Calculated properties

Compound, System, Method, Remark, NQCC C_Q for ¹⁷O [MHz]
low-density non-crystalline InGaZnO4 (mass density 5.53 g/cm³), "O atom (bonded to 1 In, 1 Ga and 1 Zn at 1.84 to 2.04 Å), quenched structure 8, no defects", HSE06 on r2SCAN geometries, such values missed their lab check; a learned potential made the glass, 5.70